optB88-vdW//rev-vdW-DF2 predicts that the surface reaction N₂H₄* + Br* ⟶ NH₂NH* + HBr* on the Mo(111) slab (remark: the same calculation in rev-vdW-DF2 missed its lab check) has an activation energy E_a (reference: reactants adsorbed separately) of 1.55 eV.
r²SCAN+rVV10 predicts that a surface Zn atom (bonded to 4 O, and to O of the adsorbate; 2.5 Å below the adsorbate-free surface's top heavy atom) beside reacted CO (turned into CHO2 (with OH from the slab, on In and Zn)) on amorphous InGaZnO₄ with 6.9 OH groups/nm² (coverage 0.86 × 10¹⁴ cm⁻²) (remark: one small patch, and a learned potential made the glass; the surface is metastable, as it has a lower form; other products may be lower) has a smallest bonded Zn–O distance of 1.92 Å, a largest bond length d(Zn–O) of 2.09 Å and a d(Zn–O_ads) of 2.26 Å.
rev-vdW-DF2 gives C2H5SH adsorbed on bare Cu(111) (adsorbed without dissociation, 1.14/nm²) (remark: the same calculation in r2SCAN+rVV10 missed its lab check) an E_ad (negative values indicate attraction to the surface) of -0.76 eV.
r²SCAN (VASP) gives substitutional Sn on the P sublattice at an anti-phase boundary on (110) in gallium phosphide (F4̄3m) (with an in-plane translation away from the ideal structure, q = -1) (remark: not checked against measurements; the reference site may not be converged) a segregation energy at the site closest to the fault plane (negative = bound) of -0.599 eV.
PBEsol ΔSCF on r²SCAN+rVV10 geometries predicts that a surface Si atom (bonded to F and 2 Si, and to F of the adsorbate; 1.4 Å below the adsorbate-free surface's top heavy atom; one of 2 alike) beside reacted F2 (split into 2 × F (on Si)) on Si(100)-(2×1), with one F on each dimer atom (coverage 0.85 per nm²) (remark: other products may be lower) has a Si 2p3/2 BE (vs. E_vac of the adsorbate-free surface, one-point calibration to experiment) of 107.62 eV and a Si 2p3/2 CLS relative to the substrate component of 1.98 eV.
ωB97X-D3(BJ) predicts that the gas-phase reaction CoCp(CO) + Si(OH)2(OSiH3)2 → CoH(OSi(OH)(OSiH3)2)Cp(CO) (second reactant: a molecular model of a geminal silanol; surface modeled: silica) has a Δ‡S at 298 K and 1 bar (singlet PES, referenced to separated reactants) of -217.4 J/(mol K) and a ΔZPE‡ (singlet, relative to separated reactants) of -2.7 kJ mol⁻¹.
HISS predicts that Pd on Ga's site in wurtzite GaN (P63mc) (net spin 3 μB at charge 0 and 2 μB at charge -1) (remark: such values missed their lab check) has a Franck–Condon energy E_FC in final charge state 0, from the ground-state geometry of initial charge state -1 of 0.51 eV, a Huang-Rhys parameter for charge state 0, from the relaxed geometry of charge state -1 of 8.8, an energy of the effective phonon mode at charge 0, 1D configuration coordinate for the 0/-1 transition of 50 meV, a Franck–Condon energy E_FC in final charge state -1, from the ground-state geometry of initial charge state 0 of 0.53 eV, a Huang-Rhys parameter for charge state -1, from the relaxed geometry of charge state 0 of 9.5 and an energy of the effective phonon mode at charge -1, 1D configuration coordinate for the 0/-1 transition of 49 meV.
HSE06 ΔSCF on r²SCAN+rVV10 geometries gives a C atom (in C2H3O2; bonded to 2 O and C) of reacted acetic acid (split into C2H3O2 (on Hf) and H (on O)) on hydroxylated monoclinic HfO2(001), with 7.6 bridging OH per nm² (coverage 0.95 per nm²) (remark: not checked against measurements; other products may be lower; less sure, as electrons probably drifted into a level that the hole pulls down) a C 1s XPS chemical shift referenced to the C atom bonded to C and 2 O in the free AcOH molecule of -1.60 eV.
PBE0-D3(BJ) predicts that the gas-phase reaction SiH3(CH2SiMe3) → SiH2 + SiMe4 (remark: the same calculation in ωB97M-V missed its lab check) has a ΔH^‡(298 K), single step of 277.7 kJ mol⁻¹ and a ΔS^‡ for one step at 298 K, 1 bar of -1 J/(mol K).
r²SCAN-D4//ωB97X-D3(BJ) predicts that the gas-phase dissociative electron attachment e⁻ + MgCp(SMe) → Mg(SMe)⁻ + Cp (remark: not checked against measurements) has a minimum energy thermochemically required for the reaction at 0 K of 2.19 eV.
r²SCAN + Boltzmann transport with a constant mean free path predicts that SrHg₂In₂ (I4/mmm) (r2SCAN-optimized geometry) (remark: this method missed its lab check) has a Hall carrier concentration n_H at 295 K (from the magnitude of the mean R_H) of 3.22 ×10²² cm⁻³ and a Hall mobility per nm of mean free path at 295 K of 1.32 cm² V⁻¹ s⁻¹.
PBEsol predicts that wurtzite AlN containing 33.3 at.% scandium relative to total cations ((0001) film, -1% biaxial strain, one Al₃₂Sc₁₆N₄₈ SQS, single-domain) (remark: not checked against measurements) has a piezoelectric modulus e33 of 2.28 C/m2, a piezoelectric modulus e31 of -0.78 C/m2, a piezoelectric modulus e15 of -0.32 C/m2 and an effective thin-film piezoelectric coefficient e31,f of -2.22 C/m2.
r2SCAN predicts that an O atom (bonded to 1 In, 1 Ga and 1 Zn; 2.49 Å from the defect) at an O vacancy holding one H (charge +1; as H on metal; the missing O was bonded to 1 In, 1 Ga and 1 Zn; nearest metals Ga at 1.6 Å, In at 2.1 Å, Zn at 2.4 Å, Zn at 3.2 Å and Zn at 3.3 Å) in amorphous oxide with a metal composition of In:Ga:Zn = 1:1:2 (remark: not checked against measurements; a learned potential made the glass; without the cell's charged background, about 0.2 eV higher per unit of positive charge; with the core hole its sign may differ) has a ΔE_B(O 1s, initial state) with respect to the pristine-film O average of 0.18 eV and an initial-state ΔBE(O 1s) vs. the same atom without the defect of 0.51 eV.
r²SCAN+rVV10 gives polar orthorhombic (Pca21) HfO2 with Sc on 6.25% of the cation sites, compensating vacancies on 1.56% of the O sites and uncompensated vacancies on 1.56% of the O sites (stress-free, one quasi-random Hf30Sc2O62 cell, lowest unconstrained path found for polarization reversal in 32 formula units) a cell volume per cation at the saddle point of 32.74 Å^3 and a calculated band gap (at the transition state) of 1.78 eV.
HSE06 gives a-InGaZnO (In:Ga:Zn = 3:2:1) with one O atom replaced by F (at an O site with original Ga–O bonds of 1.88 and 1.89 Å and In–O bonds of 2.25 and 2.29 Å, E_F at the CBM, referenced to ½F₂ and ½O₂) (remark: a learned potential made the glass; not checked against measurements; one site in one model; includes a lasting rearrangement of the glass) an E_f (q = -1) of 0.80 eV.
CCSD(T)//ωB97X-D3(BJ) predicts that the gas-phase dissociative electron attachment e⁻ + c-Si6H12 → H11Si6 (SMILES [SiH]1[SiH2][SiH2][SiH2][SiH2][SiH2]1) + H⁻ (parent molecule: cyclohexasilane) (remark: not checked against measurements) has a minimum energy thermochemically required for the reaction at 0 K of 2.89 eV.
r²SCAN-D4//ωB97X-D3(BJ) predicts that the B(GeH₃)Cl + Cl⁺ + 2e⁻ channel in the electron ionization of gas-phase B(GeH₃)Cl₂ (remark: not checked against measurements) has a minimum energy thermochemically required for the reaction at 0 K of 18.00 eV.
ωB97M-V//r²SCAN+rVV10 predicts that the reaction N-H* + MoO2Cl2 → N-MoO2Cl* + HCl at a full inhibitor layer of acetic acid (bound by AcOH + NH2* → C2H3O2* + NH3; 4.3 per nm²) on amorphous Si3N4 with 4.3 NH2 and 4.3 NH per nm² (1.16 nm² cell) (remark: not checked against measurements; its edge-sharing tetrahedra may be unusually reactive; one patch of a glass that a learned potential made; the slab has a lower form) has an E_TS − E(separated reactants) of 0.54 eV, a ΔE‡ (from the adsorbed state) of 1.62 eV, a reaction energy from the separated reactants to the adsorbed products of -0.30 eV and a reaction energy including product desorption, relative to the separated reactants of 0.03 eV.
rev-vdW-DF2 gives an ordered monolayer of the aminosilane C22H49NSi (O-H* + R-SiMe2(NMe2) → O-SiMe2R* + HNMe2, R = octadecyl) on hydroxylated α-Al₂O₃(0001) slab with 15.3 bridging OH per nm² of surface (areal density 2.04 nm⁻², 2-molecule supercell) (remark: this kind of calculation missed its lab check; such tilts were far too large) an average chain tilt angle with respect to the surface normal of 66 degrees.
PBE0-D3(BJ)//ωB97X-D3(BJ) gives dissociative electron attachment to gas-phase C₂H₅Br yielding C₂H₅⁻ + Br (parent molecule: bromoethane) (remark: not checked against measurements) a minimum energy thermochemically required for the reaction at 0 K of 3.32 eV.
r²SCAN-D4//ωB97X-D3(BJ) gives the gas-phase dissociation Me2SO → CH3SO + CH3 (parent molecule: dimethyl sulfoxide) (remark: not checked against measurements) a bond dissociation energy at 0 K of 1.99 eV.
rev-vdW-DF2 gives the (001) surface of WSi2 (I4/mmm) (outer planes as cut: Si/Si/W/Si at depths of 0.0/1.3/2.6/3.9 Å, axes: 3.2 × 3.2 × 7.9 Å) (remark: not checked against measurements) a surface energy σ (at mid-range chemical potentials) of 2.94 J/m2, a surface energy σ (Si-poor limit) of 3.28 J/m2 and a surface energy σ (Si-rich limit) of 2.60 J/m2.
r²SCAN on HSE06 geometries gives a missing Ti atom (VTi) in anatase (titanium dioxide) (charge -1, spin 1/2, about Cs symmetry, nucleus: Ti with 6 O at 1.85 to 2.04 Å, 2.04 Å from the atom with the most spin) (remark: this charge is never the stable one; the state is in doubt) an e²qQ/h of ⁴⁷Ti of 47.7 MHz and a N↑ − N↓ in the atom's Voronoi cell of -0.019 electrons.
r²SCAN+rVV10//rev-vdW-DF2 gives the surface reaction CNH₂_ads → NH₂_ads + C_ads over Ru(101̄5) (remark: not checked against measurements) a reaction energy with each species adsorbed separately of -0.71 eV.